Computed values

| Crystal | Theory | Remark | log10 of the forward rate constant in s⁻¹ at 200 °C | log10 of the forward rate constant in s⁻¹ at 300 °C | log10 of the forward rate constant in s⁻¹ at 400 °C | log₁₀ of the backward rate constant kb (s⁻¹) at 300 °C |
|---|---|---|---|---|---|---|
| adsorbed-state conversion of Hf(NH3)Br2 into Hf(HBr)(NH2)Br on (100)-oriented HfN with hafnium/nitrogen surface termination | harmonic transition-state theory on rev-vdW-DF2 | this method missed its lab check on barriers; only an estimate, as no saddle converged | -2.6 | 0.1 | 2.0 | 11.5 |